Simulation summary

r2SCAN gives HfTi2Si3 (C2) a compression modulus of 155 GPa.

HSE06 gives rhombohedral YScCSe (#160) a theoretical min. direct gap of 1.246 eV and a hole effective mass (harmonic mean over directions) of 0.421 mₑ.

r2SCAN gives Sc4ZrTi6Mn5P8 (Cmm2) (remark: doubtful) an average bond length from Mn to its 5 closest atoms of 2.582 Å.

r2SCAN gives a tetragonal intermetallic CoAgCu₄(110) slab (#99) (slab thickness = 7.3 Å) a mean nearest-neighbour (NN) spacing of 2.491 Å, a distance between the top and bottom atomic planes of the slab of 6.162 Å and a min. internuclear distance of 2.434 Å.

When undoped GaAs0.25Sb0.75 (alloy, F-43m) is measured, the band gap is 0.68 eV (polycrystal, 300 K, optical). HSE06 predicts that neutral Sb on the As site (Sb_As) in tetragonal ordered GaAs₀.₂₅Sb₀.₇₅ (#115) (supercell of 32 atoms) has a theoretical widest band gap in the vicinity of the Fermi level of 0.774 eV and a theoretical energy gap between occupied and unoccupied states of 0.774 eV.

r2SCAN predicts that CuGa2S3Br (P1) has a CBM effective mass of 0.26 mₑ.

HSE06 predicts that monoclinic chromium sulfide Cr₅S₈ (#12) (remark: not the ground state) has a maximum local spin moment of 2.813 μ_B.

HSE06 predicts that a trigonal intermetallic Nb₅Mo₄(0001) slab (#164) (slab thickness = 8.3 Å) has a work function of 3.78 eV.

CAM-B3LYP gives triclinic Zn₃Cd₃Sn₅GeAs₁₂ (#1) (remark: doubtful: it includes the strain energy of another functional's geometry) a mixing enthalpy with respect to P1 ZnCdGe₂As₄ and P1 ZnCdSn₂As₄ of 4.657 meV/atom.

DD-RSH-CAM predicts that tetragonal sodium selenide NaSe₂ (#122) has a theoretical widest band gap in the vicinity of the Fermi level of 2.558 eV and a theoretical energy gap between occupied and unoccupied states of 2.558 eV.

PBEsol predicts that Au substituting for Co (6-fold site) in Hf4Co7Si6 (Im-3m) (1 in 14) has a ΔE_sub of 1.22 eV.

PBEsol gives the (110) surface of Cu7Al3 (C2/m) (14.3 Å film) a mean nearest-neighbour (NN) spacing of 2.477 Å, a distance between the top and bottom atomic planes of the slab of 13.16 Å and a min. internuclear distance of 2.388 Å.

PBEsol+DMFT gives Si substituting for O in 2H-BaNiO3 (P63/mmc) (1 in 18) a long-time d-shell moment in the paramagnet (maximum over sites) of 0.949 μ_B and a highest instantaneous on-site magnetic moment of the d electrons of 1.337 μ_B.

PBEsol gives a tetragonal strontium magnesium rhodium oxide Sr₂MgRhO₆(100) slab (#87) (slab thickness = 5.5 Å) (remark: not the ground state) a net magnetic moment μ of 0.29 μB per atom.

r2SCAN+rVV10 gives neutral S on the Mo site (S_Mo) (next to 2 Se and 4 Te) in monoclinic Mo₄SSe₄Te₃ (#8) (supercell of 24 atoms) an average outward displacement of the defect's nearest neighbors of 0.135 Å and a max. displacement of host atoms of 0.262 Å.

HSE06 gives In substituting for Ga (In_Ga) (site 1 of 2) in orthorhombic ordered Ga₀.₇₅Al₀.₂₅P (#20) (substitution level 1/12) a theoretical widest band gap in the vicinity of the Fermi level of 2.292 eV and a theoretical energy gap between occupied and unoccupied states of 2.292 eV.

LDA gives an orthorhombic AgAlO₂(100) slab (slab thickness = 13.4 Å) a conduction band minimum below the vacuum level of 5.07 eV.

r2SCAN+rVV10 predicts that Ti substituting for Cd (Ti_Cd) in tetragonal copper cadmium tin telluride Cu₂CdSnTe₄ (#121) (substitution level 1/4) (remark: doubtful: the moment doesn't fit the electron count, so bands are partly filled on this k-mesh) has a total magnetization of the cell of 0.518 μ_B and a maximum local spin moment of 0.675 μ_B.

HSE06 gives cubic rubidium lithium aluminum hydride Rb₂LiAlH₆ (#225) a theoretical widest band gap in the vicinity of the Fermi level of 3.286 eV and a theoretical energy gap between occupied and unoccupied states of 3.286 eV.

SOGGA predicts that Bi substituting for Te in K2SnSeTe (P21/m) (25% Bi) (remark: doubtful) has a total magnetization of the cell of 0.455 μ_B and a maximum local spin moment of 0.051 μ_B.

r2SCAN predicts that hexagonal intermetallic Zr₆MnIn₂ (#189) has a cell volume per atom of 21.6 A^3/atom.

PBEsol predicts that Pd substituting for Au (Pd_Au) in auricupride (AuCu₃) (substitution level 1/8) (remark: doubtful) has a ΔE_sub of -0.38 eV.

MS0 gives tetragonal intermetallic Ca₂Au₂Zn (#127) a D(E) averaged from about 0.2 eV below to about 0.2 eV above E_F of 0.520 states/eV per atom.

HSE06 gives a neutral Al vacancy (site 1 of 3) in La2Au3AgAl4 (P-4m2) (30-atom cell, from the pure elements) (remark: doubtful: it includes the strain energy of another functional's geometry) a formation enthalpy of 2.19 eV.